Simulation summary

Formula & Case & Functional & Remark & Work function with the adsorbate [eV] \\
\hline
clean Ti(0001) surface & reacted Mo(CO)6 (split into C4MoO4 (on Ti), C (on Ti), O (on Ti) and CO (on Ti)), adsorbate coverage of 0.84 per nm² & r2SCAN on r2SCAN+rVV10 geometries & other products may be lower & 4.61 \\
bare Cu(100) & reacted Cl2 (split into 2 × Cl (on Cu)), coverage 0.99 per nm² & r2SCAN on r2SCAN+rVV10 geometries & other products may be lower & 4.72 \\
clean Al(111) surface & intact adsorbed SiH2I2, adsorbate coverage of 0.91 per nm² & r2SCAN on r2SCAN+rVV10 geometries & - & 4.58 \\
clean W(110) surface & intact adsorbed GaMe3, adsorbate coverage of 0.88 per nm² & r2SCAN on r2SCAN+rVV10 geometries & at best metastable, as a reacted form is lower & 4.48 \\
bare Co(0001) & intact adsorbed 1,2,4-triazole, coverage 1.19 per nm² & r2SCAN on r2SCAN+rVV10 geometries & - & 3.91 \\